Simulation summary

When filled skutterudite TbRu4P12 is calculated with r2SCAN, the interband contribution to ε_2 at 3 eV is 13 and the interband contribution to ε_2 at 5 eV is 17. We ran r2SCAN on SrPd3Si [#74] and found that its interband contribution to ε_2 at 3 eV is 10 and its interband contribution to ε_2 at 5 eV is 4.0. We ran r2SCAN on Y2RhPtAl4 [Amm2] and found that its ΔH_f is -0.98 eV atom⁻¹. We ran r2SCAN on La3Ru4Si12 [#64] and found that its Si 3p PDOS per atom integrated over occupied states is 2.6 and its silicon 3p band centre (filled states only, Fermi level at zero) is -4.23 eV. We ran r2SCAN on Au6Sn12Ge [#148] and found that its plasma frequency is 3.75 eV, its root-mean-square Fermi velocity is 6.55 ×10⁵ m/s, its electrical resistivity times electron MFP is 24.5 ×10⁻¹⁶ Ω m², its minimum plasma energy ħω_p is 3.63 eV, its maximum Drude plasma frequency is 3.99 eV and its ρ × λ (best axis) is 22.0 ×10⁻¹⁶ Ω m². We ran r2SCAN on Ir (iridium) [#166] and found that its DOS at the Fermi level is 0.82 per eV per atom. We ran r2SCAN on NiRh2Te4 [Fd-3m] and found that its volume per atom is 22.8 Å^3/atom. When Rb3Pm3PaS8 [#166] is calculated with HSE06 (remark: 4f levels left out), the calculated smallest valence-to-conduction band separation at the same k-point is 1.71 eV. When CsTa(PO4)2 [C2/m] is calculated with r2SCAN shifted to the HSE06 gap, the energy at which direct absorption first reaches 1 per micrometre is 5.30 eV, the calculated onset energy in excess of the band gap E_g is 0.18 eV, the energy at which direct absorption first reaches 10 per micrometre is 5.47 eV, the absorption coefficient at 589 nm from direct transitions is 0.00 per μm and the theoretical maximum power conversion efficiency of a 0.5 μm thick solar cell from direct absorption is 0.0 %. When MoGa2 [Cmcm] is calculated with r2SCAN, the L* is 72, the a* coordinate in CIELAB color space is 1, the b* coordinate in CIELAB colour space is -4 and the CIELAB chroma C* is 4. We ran r2SCAN on ZrMoC2 [#166] and found that its second-order elastic constant C11 is 540 GPa, its second-order elastic constant C12 is 155 GPa, its second-order elastic constant C13 is 167 GPa, its second-order elastic constant C33 is 541 GPa, its second-order elastic constant C44 is 223 GPa and its second-order elastic constant C14 is 34.4 GPa. We ran r2SCAN on NiCu3 [#187] and found that its volume-normalized absorption cross section of a small nanosphere in water (400–700 nm) is 19 μm²/μm³ and its volume-normalized absorption cross section of a small nanosphere in water (700–1350 nm) is 4.0 μm²/μm³.